4H-carborundum, B_C-S_C, 4H, q = -1, C site with 4 Si at 1.88–1.90 Å and C site with 4 Si at 1.89 Å by DFT-r2SCAN (remark: such values missed their lab check; the frozen core may make Si's shifts 10 to 20% too large) -> initial-state shift in Si 2p core-electron binding energy (ΔCEBE) from its perfect-crystal value, for a single atom 1.3 Å from the defect center -0.49 eV, initial-state shift in Si 2p core-electron binding energy (ΔCEBE) from its perfect-crystal value, for a single atom 2.2 Å from the defect center 0.24 eV, Si 2p binding-energy shift from the defect-free crystal in the initial-state approximation (average of 2 atoms 2.5 Å from the defect center) -0.86 eV, initial-state shift in Si 2p core-electron binding energy (ΔCEBE) from its perfect-crystal value, for a single atom 3.2 Å from the defect center 0.33 eV, initial-state shift in Si 2p core-electron binding energy (ΔCEBE) from its perfect-crystal value, for a single atom 3.3 Å from the defect center -0.83 eV, initial-state shift in Si 2p core-electron binding energy (ΔCEBE) from its perfect-crystal value, for a single atom 3.6 Å from the defect center -0.83 eV
a Ti vacancy in a stack of amorphous HfO2 between TiN(001) electrodes with 5.2 more O per nm², 4.3 Å inside the electrode from interface 1, at a site bonded to 6 N, 8.6×10¹³ per cm² by DFT-PBEsol (remark: one site in one model; not checked against measurements) -> formation energy at the electrode Fermi level, referenced to hcp Ti 3.77 eV
an O vacancy near the interface of amorphous HfO2 on amorphous SiO2 (model 2), 5.3 Å into the amorphous SiO2 from interface 1, total charge 0, reaction: Si-Si + H2O → Si-OH + H-Si by r2SCAN+rVV10 (remark: one path at one site in one model; not checked against measurements) -> formation energy of the initial state from the neutral site and gas-phase H2O -0.50 eV, ETS − E(site⁰) − E(H2O, gas) 0.48 eV, final-state energy relative to the isolated neutral site and gas-phase H2O -2.31 eV
O_i near the SiO2/Al0.25Ga0.75N interfaces (polar faces of Al0.25Ga0.75N), 2.4 Å into the Al0.25Ga0.75N from interface 2, the N face, (000-1), of Al0.25Ga0.75N against SiO2, bonded to 2 Al + 2 Ga at charge +2, bonded to 2 Al + 1 Ga at charge -2 by DFT-HSE06 (remark: one site in one model; includes a wider rearrangement of the stack; not converged with the cell's size; an unsure charge correction; this method missed its lab check; includes rebonding) -> total mass-weighted displacement, 0/-2 11.7 amu^½ Å
lone Mo adatom on two epitaxial Pd monolayers strained to the in-plane lattice of the underlying W(110) by DFT-PBEsol (remark: not checked against measurements; a lower site may have been missed; the adatom is metastable, as it's lower once it enters or rearranges the surface; it may sink or react before it hops; probably depends on the cell's size; the added element's arrangement is assumed) -> lowest-barrier direction's hop activation energy 0.538 eV
aluminium nitride, C_N, q = +4, point group Cs by RPBE at r2SCAN's lattice -> d(C–N) at the defect 1.304 Å
Ru(Me-amd)2(CO)2 adsorbed on Ru(0001) precovered with 5.7 CO per nm², 1.59 nm² cell, Me-amd: N,N'-dimethylacetamidinate by rev-vdW-DF2 -> largest Ru-N bond length inside the adsorbate 2.21 Å, largest Ru-C bond length inside the adsorbate 2.20 Å, largest C-O bond length inside the adsorbate 1.21 Å
the reaction Ru(acac)2(CO)2* → Ru(acac)(CO)2* + acac* on Al-terminated RuAl(100) precovered with 22.3 Ru per nm², 1.61 nm² cell, acac: acetylacetonate by r2SCAN+rVV10//rev-vdW-DF2 (remark: the same calculation in rev-vdW-DF2 missed its lab check on clean surfaces' barriers; the program warned about an electronic state; the search may have missed a lower arrangement of the layer; DFT didn't follow the whole path) -> transition-state energy relative to the gas-phase reactant -4.96 eV
MoCp2Cl2 adsorbed on Mo(110) precovered with 11.4 H per nm², 1.75 nm² cell by r2SCAN+rVV10//rev-vdW-DF2 (remark: the same calculation in rev-vdW-DF2 missed its lab check on clean surfaces; an adsorbed state may be short-lived; it may split as it lands; it binds differently on the clean surface) -> weakening of adsorption relative to the clean surface (positive if weaker) 1.08 eV
IGZO (R3m), Rh_In, ordered structure, neutral charge state by DFT-PBEsol -> Rh–O interatomic distance (6 closest O neighbours) 2.07 Å, radial force constant kr between Rh and each of its 6 nearest O neighbours 6.4 eV/Å²
amorphous In-Ga-Zn oxide (In:Ga:Zn = 3:1:1), O atom (bonded to 4 In; 3.13 Å from the defect) at an O vacancy (charge +2; the missing O was bonded to 2 In, 1 Ga and 1 Zn; nearest metals Zn at 2.3 Å, In at 2.5 Å, In at 2.7 Å, Ga at 2.9 Å and In at 3.1 Å) by LAK on r2SCAN geometries (remark: such values missed their lab check; a learned potential made the glass) -> ¹⁷O quadrupolar coupling constant C_Q 1.84 MHz
Ir(CH2CHCH2)3* dissociation into Ir(CH2CHCH2)2* and CH2CHCH2* on Ir(111) with 5.6 preadsorbed NH per nm², A = 1.61 nm² by harmonic transition-state theory on rev-vdW-DF2 (remark: this method missed its lab check on clean surfaces' barriers; the layer has a lower arrangement that the search missed; the search may have missed a lower arrangement of the layer; any barrier to entering the layer is left out; no saddle, and the path may rise further; may be too fast, as any rise to the separated fragments isn't counted) -> log10 of the reactive sticking coefficient at 300 °C, neglecting site blocking by the layer -5.1
Cu_Mo at the coincidence interface of tetragonal MoSi2(110) with wurtzite AlN(000-1) terminated by N, A = 0.71 nm² per solute, coincidence lattice of 4:9 surface meshes, azimuthal rotation 0.1°, AlN strained by -2.8% and -3.1% by DFT-PBEsol (remark: not checked against measurements; an idealized interface, with no sites tried inside the AlN) -> ΔE_seg for the lowest-energy segregation site, bulk MoSi2 substitutional reference (negative = attractive) -2.20 eV
amorphous In-Ga oxide (In:Ga = 2:1), O atom (bonded to 1 In and 2 Ga; 3.14 Å from the defect) at an O vacancy (charge 0; the missing O was bonded to 2 In and 2 Ga; nearest metals In at 1.7 Å, Ga at 1.7 Å, In at 2.1 Å, Ga at 2.9 Å and Ga at 3.6 Å) by LAK on r2SCAN geometries (remark: such values missed their lab check; a learned potential made the glass; includes a lasting rearrangement of the glass; the sign means little, as η is near 1) -> ¹⁷O quadrupolar coupling constant C_Q 4.33 MHz
monoclinic zirconium oxide, Cl_O-Ta_Zr, charge 0, spin 1, on the O site with 3 Zr at a mean 2.09 Å, about C1 symmetry, nucleus: Zr with 6 O at 2.03 to 2.26 Å and 1 Cl at 2.61 Å, 3.63 Å from the atom with the most spin by PBEsol on HSE06 geometries (remark: not checked against measurements; the sign means little, as η is near 1) -> CQ(⁹¹Zr) -35.7 MHz
Mo3Al intermetallic (Pm-3n), freestanding [110]-oriented nanowire, 0.81 nm in diameter,, longitudinal transport at 300 K, one 24-atom Al6Mo18 unit per period by PBEsol + non-self-consistent spin-orbit coupling on rescaled r2SCAN geometries (remark: not checked against measurements; functionals differ widely on its moments; its moments gain little, and may vanish with more k-points) -> ballistic conductance for a Fermi level shift of -0.2 eV 1.73 G₀, ballistic conductance for a Fermi level shift of -0.1 eV 2.04 G₀, ballistic conductance for a Fermi level shift of +0.1 eV 1.73 G₀, ballistic conductance for a Fermi level shift of +0.2 eV 1.13 G₀